Simulation summary

HSE06 predicts that KCrS2 (P-3m1) has a magnetic moment of 0.75 Bohr magnetons per atom.